First-principles data

According to r²SCAN+rVV10, antipolar orthorhombic (Pbca) ZrO2 with Ga on 12.5% of the cation sites and Ta on 12.5% of the cation sites (stress-free, one quasi-random Zr24Ga4Ta4O64 cell) has an effective coordination number of O of 3.3 and a mean bond length of O of 2.113 Å.
At the r²SCAN+rVV10 level, polar orthorhombic (Pca21) Hf0.5Zr0.5O2 with Ca on 3.12% of the cation sites and compensating vacancies on 1.56% of the O sites ((001) film at 0% biaxial strain, one quasi-random Zr16Hf15CaO63 cell) shows an effective coordination number of O of 3.4 and a mean bond length of O of 2.137 Å.
According to r²SCAN+rVV10, tetragonal (P42/nmc) HfO2 co-doped with Gd on 12.5% and Ti on 6.25% of the cation sites, with compensating vacancies on 3.12% of the O sites (no applied stress, one SQS realization with cell contents Hf26Gd4Ti2O62) (remark: the tetragonal cell is distorted, and is tetragonal only on average; nearer to cubic than to tetragonal) has an effective coordination number of O of 3.4 and a mean bond length of O of 2.136 Å.
At the r²SCAN+rVV10 level, Al-doped antipolar orthorhombic Pbca Hf0.5Zr0.5O2 with 6.25% Al on the cation sites and 1.56% charge-compensating O vacancies on the O sites (in-plane cell vectors of the polar phase's (111) plane scaled by -2% biaxial strain, own orientation of lowest energy, one special quasi-random Hf15Zr15Al2O63 cell) shows an effective coordination number of O of 3.4 and a mean bond length of O of 2.108 Å.
According to r²SCAN+rVV10, monoclinic (P21/c) ZrO2 with Gd on 12.5% of the cation sites, Ce on 6.25% of the cation sites and compensating vacancies on 3.12% of the O sites (stress-free, one quasi-random Zr26Gd4Ce2O62 cell) has an effective coordination number of O of 3.3 and a mean bond length of O of 2.159 Å.
According to r²SCAN+rVV10, monoclinic (P21/c) HfO2 with Al on 6.25% of the cation sites and Nb on 6.25% of the cation sites (stress-free, one quasi-random Hf28Al2Nb2O64 cell) has an effective coordination number of O of 3.3 and a mean bond length of O of 2.104 Å.
According to r²SCAN+rVV10, polar o-Hf0.75Zr0.25O2 with 3.12% of the cations replaced by Sr and 1.56% of the O sites left vacant as compensation (no applied stress, one SQS realization with cell contents Hf23Zr8SrO63) has an effective coordination number of O of 3.4 and a mean bond length of O of 2.133 Å.
At the r²SCAN+rVV10 level, polar orthorhombic (Pca21) Hf0.5Zr0.5O2 with Mg on 6.25% of the cation sites and compensating vacancies on 3.12% of the O sites ((001) film at -2% biaxial strain, one quasi-random Hf15Zr15Mg2O62 cell) shows an effective coordination number of O of 3.4 and a mean bond length of O of 2.114 Å.
At the r²SCAN+rVV10 level, antipolar orthorhombic (Pbca) ZrO2 with Gd on 12.5% of the cation sites and Ta on 12.5% of the cation sites (stress-free, one quasi-random Zr24Gd4Ta4O64 cell) shows an effective coordination number of O of 3.3 and a mean bond length of O of 2.142 Å.
According to r²SCAN+rVV10, O-substituted zinc blende Ga0.75Sc0.25N, 12.5% on anion sites, with 4.17% of cation sites vacant to compensate (no applied stress, one SQS realization with cell contents Ga34Sc12N42O6) has an effective coordination number of O of 3.0 and a mean bond length of O of 1.941 Å.
According to r²SCAN+rVV10, polar o-Hf0.5Zr0.5O2 with 12.5% of the cations replaced by Sc and 3.12% of the O sites left vacant as compensation ((001) growth plane, 0% biaxial strain, disorder represented by a single quasi-random Hf14Zr14Sc4O62 supercell) has an effective coordination number of O of 3.4 and a mean bond length of O of 2.133 Å.
At the r²SCAN+rVV10 level, the polar Pca2₁ phase of ZrO2 with 6.25 cat.% Gd and 6.25 cat.% Ta (no applied stress, one SQS realization with cell contents Zr28Gd2Ta2O64) shows an effective coordination number of O of 3.3 and a mean bond length of O of 2.142 Å.
According to r²SCAN+rVV10, tetragonal (P42/nmc) Hf0.5Zr0.5O2 with Er on 6.25% of the cation sites and compensating vacancies on 1.56% of the O sites (clamped to the polar phase's (001) plane at -2% biaxial strain, in its own lowest orientation, one quasi-random Hf15Zr15Er2O63 cell) has an effective coordination number of O of 3.5 and a mean bond length of O of 2.149 Å.
According to r²SCAN+rVV10, tetragonal (P42/nmc) HfO2 with La on 6.25% of the cation sites and Nb on 6.25% of the cation sites (clamped to the polar phase's (001) plane at 0% biaxial strain, in its own lowest orientation, one quasi-random Hf28La2Nb2O64 cell) (remark: the tetragonal cell is distorted, and is tetragonal only on average) has an effective coordination number of O of 3.1 and a mean bond length of O of 2.123 Å.
According to r²SCAN+rVV10, Y,F-codoped t-Hf0.5Zr0.5O2 (P42/nmc) with 6.25% Y on the cation sublattice and 3.12% F on the anion sublattice (no applied stress, one SQS realization with cell contents Hf15Zr15Y2O62F2) has an effective coordination number of O of 3.3, a mean bond length of O of 2.151 Å, an effective coordination number of F of 2.6 and a mean bond length of F of 2.187 Å.
According to r²SCAN+rVV10, the polar Pca2₁ phase of HfO2 with 6.25 cat.% Y and 6.25 cat.% Nb ((001) growth plane, 0% biaxial strain, disorder represented by a single quasi-random Hf28Y2Nb2O64 supercell) has an effective coordination number of O of 3.4 and a mean bond length of O of 2.128 Å.
At the r²SCAN+rVV10 level, tetragonal P42/nmc Hf0.5Zr0.5O2 with Ce substituting 12.5% of the cations (in-plane cell vectors of the polar phase's (111) plane scaled by +2% biaxial strain, own orientation of lowest energy, one special quasi-random Hf14Zr14Ce4O64 cell) (remark: the tetragonal cell is distorted, and is tetragonal only on average) shows an effective coordination number of O of 3.3 and a mean bond length of O of 2.159 Å.
According to r²SCAN+rVV10, yttrium-doped tetragonal Hf0.5Zr0.5O2 (space group P42/nmc) with Y on 6.25% of its cation sites and compensating vacancies on 1.56% of its O sites (in-plane cell vectors of the polar phase's (001) plane scaled by 0% biaxial strain, own orientation of lowest energy, one special quasi-random Hf15Zr15Y2O63 cell) (remark: the tetragonal cell is distorted, and is tetragonal only on average) has an effective coordination number of O of 3.3 and a mean bond length of O of 2.146 Å.
According to r²SCAN+rVV10, polar orthorhombic (Pca21) Hf0.5Zr0.5O2 with Er on 12.5% of the cation sites and compensating vacancies on 3.12% of the O sites (stress-free, one quasi-random Hf14Zr14Er4O62 cell) has an effective coordination number of O of 3.4 and a mean bond length of O of 2.144 Å.
According to r²SCAN+rVV10, antipolar orthorhombic (Pbca) Hf0.5Zr0.5O2 with Cd on 3.12% of the cation sites and compensating vacancies on 1.56% of the O sites (stress-free, one quasi-random Zr16Hf15CdO63 cell) has an effective coordination number of O of 3.4 and a mean bond length of O of 2.139 Å.
At the r²SCAN+rVV10 level, tetragonal (P42/nmc) ZrO2 co-doped with Y on 6.25% and Ga on 6.25% of the cation sites, with compensating vacancies on 3.12% of the O sites (no applied stress, one SQS realization with cell contents Zr28Y2Ga2O62) shows an effective coordination number of O of 3.3 and a mean bond length of O of 2.142 Å.
According to r²SCAN+rVV10, polar orthorhombic (Pca21) Hf0.5Zr0.5O2 with Ba on 3.12% of the cation sites and compensating vacancies on 1.56% of the O sites ((001) film at +1% biaxial strain, one quasi-random Zr16Hf15BaO63 cell) has an effective coordination number of O of 3.3 and a mean bond length of O of 2.143 Å.
At the r²SCAN+rVV10 level, wurtzite Zn0.67Mg0.33O with Ge on 2.08% of the cation sites and compensating vacancies on 2.08% of the cation sites (stress-free, one quasi-random Zn30Mg16GeO48 cell) shows an effective coordination number of O of 3.9 and a mean bond length of O of 1.958 Å.
At the r²SCAN+rVV10 level, strontium-doped tetragonal Hf0.5Zr0.5O2 (space group P42/nmc) with Sr on 3.12% of its cation sites and compensating vacancies on 1.56% of its O sites (in-plane cell vectors of the polar phase's (111) plane scaled by -3% biaxial strain, own orientation of lowest energy, one special quasi-random Zr16Hf15SrO63 cell) (remark: the tetragonal cell is distorted, and is tetragonal only on average) shows an effective coordination number of O of 3.2 and a mean bond length of O of 2.127 Å.